Calculated properties

formula	space group	case	functional	result
InNiO3	Pnma	(001) surface, 10.2 Å film	DFT (r2SCAN)	calculated bandgap energy 0.0 eV
ZnLaAsN(11-20) surface	P6_3mc	4.0 Å film	hybrid DFT (HSE06)	calculated bandgap energy 0.0 eV
ordered Cd0.5Hg0.5Te	Pm	neutral vacancy on the Hg sublattice (site 2 of 3), 24-atom cell, from the pure elements	DFT (r2SCAN)	formation energy 1.8 eV
TaTiB3	Cmcm	-	hybrid DFT (HSE06)	DOS within ~0.4 eV of E_F 0.144 states/eV per atom
BiCuSrSe3(010) surface	P2_1/m	8.2 Å film	optB88-vdW	electron affinity 3.6 eV
sodalite-type Mg4P6N12S	-	Ag substitutional on Mg, 12.5% Ag	vdW-DF-C09	calculated maximum gap around the Fermi energy 4.459 eV; calculated HOMO-LUMO energy gap ΔE_HL 0.000 eV
BiRu2Ba3O9	P-3m1	neutral vacancy on the Ru sublattice, 30-atom cell, from the pure elements	MACE-MPA-0 (machine-learned potential)	formation energy 2.9 eV
Sc2CF2	P-3m1	-	HSE06+D3	calculated bandgap energy 1.9 eV